Computed values

* ordinary Ge–Ge bond with additional H in the vicinity of the interface of GeO2 with (001) germanium (model 2), at a depth of 0.0 Å in the Ge from interface 1: HSE06 (remark: one site in one model; this method missed its lab check) isotropic Ge-73 hyperfine coupling constant of the atom with the largest spin density, charge state 0 -295.0 MHz